DFT results

Al₂CrFe₂Ir₂Ti (P4̄m2) by PBEsol+DMFT (remark: not the ground state) → maximum long-time d-shell magnetic moment in the paramagnetic phase 2.340 Bohr magnetons, max. instantaneous d moment 2.856 Bohr magnetons
Co₅Fe (Cmmm) by PBEsol+DMFT → maximum long-time d-shell magnetic moment in the paramagnetic phase 2.009 Bohr magnetons, max. instantaneous d moment 2.489 Bohr magnetons